DFT results

NH2- and NH-containing a-Si3N4 in a rearranged atomic configuration, one impact of a neutral 5 eV H atom, incident along the normal, on a line that passes 1.12 Å from N 4.2 Å below the top and 0.41 Å from Si 5.2 Å below the top, slab at 0 K, depths below the host's highest atom, negative above it by r²SCAN molecular dynamics (remark: the total energy wasn't well conserved; one trajectory, not a mean; a learned potential made the glass) => kinetic energy of the projectile (at 12.5 fs) 4.84 eV, kinetic energy of the projectile (at 14.6 fs) 4.10 eV, kinetic energy of the projectile (at 18.1 fs) 1.05 eV, kinetic energy of the projectile (at 23.1 fs) 3.80 eV, kinetic energy of the projectile (at 34.5 fs) 3.54 eV, kinetic energy of the projectile (at 46.3 fs) 3.87 eV
reaction Ni(Me-amd)2* → Ni(CH3NC(CH2)NCH3)(Me-amd)* + H* on Si-terminated NiSi2(111), Me-amd: N,N'-dimethylacetamidinate by harmonic transition-state theory on RPBE//rev-vdW-DF2 => log10 of the forward rate constant in s⁻¹ (200 °C) 0.6, log10 of the forward rate constant in s⁻¹ (300 °C) 2.6, log10 of the forward rate constant in s⁻¹ (400 °C) 4.0, log10 of the backward rate constant in s⁻¹ (300 °C, per site at unit coverages) 5.2, log10 of the reaction probability per collision from the gas (300 °C) -3.2
bare cubic TaN(100), distorted, methoxo(methyl)bis(methylcyclopentadienyl)hafnium adsorbed, 1.54 nm² cell by r²SCAN+rVV10 (remark: a structure isn't fully relaxed; its electronic state is in doubt; the ideal slab's distortion is peculiar to this cell) => change in the cell's dipole moment on adsorption (positive if its positive end points outward) 0.58 e Å, change in work function on adsorption -0.77 eV, zero-point correction to the adsorption energy 0.06 eV, harmonic entropy of adsorption (250 °C, 1 bar) -261 J/(mol K)
amorphous In-Ga-O with In:Ga = 1:2, In atom (bonded to 5 O; 2.01 Å from the defect) at an O vacancy (charge +2; the missing O was bonded to 4 In; nearest metals In at 2.0 Å, In at 2.2 Å, In at 2.5 Å, Ga at 3.2 Å and In at 3.5 Å) by r2SCAN (remark: such values missed their lab check, which had only other elements; a learned potential made the glass; includes a lasting rearrangement of the glass) => quadrupole coupling C_Q of ¹¹⁵In -174 MHz, field-gradient asymmetry η 0.03
single Cl-for-Ni substitution in the outermost atomic layer of the Ni-terminated (100) facet of δ-Ni2Si, axes b < a < c, Cl relaxes off the site by r²SCAN+rVV10 on rescaled rev-vdW-DF2 geometries (remark: the same calculation in rev-vdW-DF2 missed its lab check on pure metals; metastable, as the impurity lies lower away from the site; reference state: metastable, as a structure with a displaced host atom lies lower) => segregation energy (from the like site 4.4 Å deep, negative if this site is favored) -6.10 eV
monoclinic HfO2, interstitial C atom, charge -1, spin 1/2, about C1 symmetry, nucleus: Hf with 7 O at 2.04 to 2.28 Å and 1 C at 2.51 Å, 2.51 Å from the atom with the most spin by PBEsol on HSE06 geometries (remark: this charge is never the stable one) => net spin on the atom (in its Voronoi cell) 0.080 electrons
free-standing monolayer 1H-MoTe2 with one Te vacancy in the upper face, in a periodic sheet of 62 atoms by r²SCAN+rVV10 => highest filled level relative to the vacuum (upper face) -5.10 eV, lowest empty level relative to the vacuum (upper face) -4.12 eV
O vacancy near the interface of monoclinic HfO2(001) on amorphous SiO2, 3.5 Å into the monoclinic HfO2 from interface 2, at a site bonded to 3 Hf by HISS (remark: one site in one model; the same calculation in HSE06 missed its lab check) => transition level above valence band of monoclinic HfO2 (0/-1) 6.15 eV, transition level above valence band of monoclinic HfO2 (-1/-2) 6.23 eV